DFT results

Q: What does RPBE on r2SCAN geometries give for substitutional Bi on the Ru site in amorphous Ru₃₇Ta₃₇N₂₆ (avg. over sites) (remark: not checked against measurements; a learned potential made the glass; only 1 site gave a value; sites were chosen for an easy hop of the host's atom)?
A: The binding energy to a neighbouring Ru vacancy (positive if they attract) is 0.12 eV.

Q: What does PBEsol on r2SCAN geometries give for substitutional Zr on the Ru site in amorphous Ru₅₀Ta₅₀ (avg. over sites) (remark: not checked against measurements; a learned potential made the glass; some hops differ from the host atom's; only 1 site gave a value; sites were chosen for an easy hop of the host's atom)?
A: The binding energy to a neighbouring Ru vacancy (positive if they attract) is 0.26 eV.